{"compound": "strontium monofluorophosphate", "space_group": "No. 14", "system": "(001) surface plane, d_slab = 3.4 Å", "method": "DFT-r2SCAN", "E_vac − E_CBM [eV]": 1.37}
{"compound": "Zn3MgSSe3", "space_group": "No. 8", "system": "(010) surface plane, d_slab = 10.0 Å", "method": "DFT-r2SCAN", "E_vac − E_CBM [eV]": 3.39}
{"compound": "BaCdAsF", "space_group": "P4/nmm", "system": "(100) surface, 13.1 Å film", "method": "DFT (LDA)", "E_vac − E_CBM [eV]": 2.87}
{"compound": "Sr2N2Cl", "space_group": "C2/c", "system": "(010) surface, 8.1 Å film", "method": "DFT-PBEsol", "E_vac − E_CBM [eV]": 1.59}
{"compound": "Zn2NBr", "space_group": "No. 33", "system": "(100) surface plane, d_slab = 6.2 Å", "method": "vdW-DF-cx", "E_vac − E_CBM [eV]": 3.37}
{"compound": "MgHg3Te4", "space_group": "R3m", "system": "(11-20) surface, 6.9 Å film", "method": "DFT-HSE06", "E_vac − E_CBM [eV]": 3.78}
{"compound": "Ga5P2Sb3", "space_group": "R3m", "system": "(11-20) surface, 6.2 Å film", "method": "DFT-HSE06", "E_vac − E_CBM [eV]": 4.52}
{"compound": "InGaS2", "space_group": "P21/m", "system": "(010) surface, 9.2 Å film", "method": "DFT-PBEsol", "E_vac − E_CBM [eV]": 3.71}
{"compound": "sodium thallium oxide NaTlO2", "space_group": "No. 141", "system": "(101) surface plane, d_slab = 4.3 Å", "method": "WC", "E_vac − E_CBM [eV]": 2.96}
{"compound": "Zn3CdSe2Te2", "space_group": "No. 8", "system": "(010) surface plane, d_slab = 4.2 Å", "method": "r2SCAN+D3(BJ)", "E_vac − E_CBM [eV]": 3.04}
{"compound": "radium gallium arsenide RaGaAs", "space_group": "No. 156", "system": "(11-20) surface plane, d_slab = 13.1 Å", "method": "SG4", "E_vac − E_CBM [eV]": 2.68}
{"compound": "LiSeAsS", "space_group": "No. 8", "system": "(010) surface plane, d_slab = 13.2 Å", "method": "DFT-r2SCAN", "E_vac − E_CBM [eV]": 4.41}